Computed values

| crystal | space group | theory | result |
|---|---|---|---|
| HfNi5Si | P4/mmm | DFT (r2SCAN) | calculated bandgap energy 0.0 eV |
| Sr₅CaAg₆ | Immm | DFT (r2SCAN) | Sr 4d contribution to N(E_F) in states per eV per Sr atom 1.13; Ca 3d contribution to N(E_F) in states per eV per Ca atom 0.75; Ag 4d contribution to N(E_F) in states per eV per Ag atom 0.034 |
| Ca2LaTaO6 | Pc | DFT (r2SCAN) | La-site V_zz -13.8 ×10²¹ V/m²; La quadrupolar asymmetry parameter η_Q 0.45; La NQCC (absolute value) 69.0 MHz; highest La NQR frequency 14.5 MHz; Ta-site V_zz -7.21 ×10²¹ V/m²; Ta quadrupolar asymmetry parameter η_Q 0.80 |
| TlYTe₂ | R3̄m | r²SCAN+rVV10 | slope of E_g versus pressure -149 meV/GPa; calculated band gap volume deformation potential 5.37 eV; calculated dE_g^dir/d ln V 3.65 eV; B 36.0 GPa |
| V3Co7 | C2/m | DFT (r2SCAN) | 3d-projected electron count per V site in the occupied bands 3.9; mean energy of the filled vanadium 3d states measured from the Fermi level -2.68 eV; 3d-projected electron count per Co site in the occupied bands 7.9; mean energy of the filled cobalt 3d states measured from the Fermi level -2.33 eV |
| Sr₂PdCu₄Ge₃ | P4̄m2 | DFT (r2SCAN) | minimum Cu–Ge interatomic distance 2.46 angstrom; minimum Pd–Cu interatomic distance 2.52 angstrom; minimum Sr–Cu interatomic distance 3.22 angstrom |
| La2Pt3AgAl4 | P-4m2 | DFT (r2SCAN) | width of the hyperbolic frequency range 0.00 eV; mean ε2 over 800–2500 nm (interband only, no Drude term) 39 |
| LuPu2O4 | Fd-3m | DFT (r2SCAN) | minimum Lu–O interatomic distance 2.11 angstrom; minimum Pu–O interatomic distance 2.43 angstrom |
| C₁₃H₁₃CuN₃O₃ | P2₁ | r²SCAN+rVV10 | electron effective mass along the a axis 1.8 m0; conduction-band effective mass along b 5.2 m0 |
| Ca₂HfNbN₄ | P2/m | DFT (r2SCAN) | CIELAB lightness L* 52; a* value -4; b* -16; C* value in CIELAB color space 17 |
| TmRh₃B | Pm3̄m | DFT (r2SCAN) | imaginary part of the interband dielectric function at 0.5 eV 18; imaginary part of the interband dielectric function at 0.75 eV 13; imaginary part of the interband dielectric function at 1 eV 14; imaginary part of the interband dielectric function at 1.25 eV 16; imaginary part of the interband dielectric function at 1.5 eV 15; imaginary part of the interband dielectric function at 2 eV 27 |
| ScMg₂Sn | P4/mmm | DFT (r2SCAN) | Sc-site V_zz -0.07 ×10²¹ V/m²; Sc quadrupolar asymmetry parameter η_Q 0.00; Sc NQCC (absolute value) 0.346 MHz; highest Sc NQR frequency 0.074 MHz; Mg-site V_zz -1.10 ×10²¹ V/m²; Mg quadrupolar asymmetry parameter η_Q 0.68 |
| Mg₆Ag₅ | Immm | DFT (r2SCAN) | minimum Mg–Ag interatomic distance 2.80 angstrom |
| Ca₂BiTaO₆ | P2₁/m | r²SCAN shifted to the HSE06 gap+SOC | refractive index extrapolated to infinite wavelength 2.26; clamped-ion dielectric permittivity ε(∞) 5.11; refractive index n (λ = 589 nm) 2.41; long-wavelength Δn 0.085; birefringence at 589 nm 0.104; photon energy at which the direct absorption coefficient reaches 1 μm⁻¹ 2.43 eV |
| In₃Ga₈Sn | P3m1 | DFT (r2SCAN) | real part of the dielectric constant at a wavelength of 633 nm -55; imaginary permittivity ε″ at 633 nm 17 |
| Sr₂InHfO₆ | P2₁/c | DFT (r2SCAN) | single-crystal elastic constant C11 208 GPa; single-crystal elastic constant C12 115 GPa; single-crystal elastic constant C13 95.8 GPa; single-crystal elastic constant C22 205 GPa; single-crystal elastic constant C23 84.6 GPa; single-crystal elastic constant C33 231 GPa |